First-principles data

When ScTa5 (space group Cmmm) (on the lattice of ScMo5) is calculated with PBEsol, the electron-phonon coupling strength λ is 1.388 and the conduction-electron mean free path at 300 K is 1.782 nm.